DFT results

Ge₄Rh₄U₃ (space group Cm) was studied in r2SCAN, where its D_calc equals 10.73 g/cm^3, its E_compound − E_competing phases equals 208 meV/atom, its cohesive energy per atom equals 5.40 eV atom⁻¹ and its DOS(E_F) equals 0.70 per eV per atom.
La2Pd9Ga8 (space group R-3m) was studied in r2SCAN, where its mean atomic volume equals 17 A^3/atom.
CsAlCl₄ (cesium tetrachloroaluminate) (space group I4₁/a) was studied in r2SCAN+rVV10, where its D_calc equals 2.57 g/cm^3, its E_compound − E_competing phases equals 28 meV/atom and its cohesive energy per atom equals 3.74 eV atom⁻¹.
Within r2SCANh, Ca2MgGe2O7 (space group P-421m) is found to have a theoretical E_gap of 5.2 eV.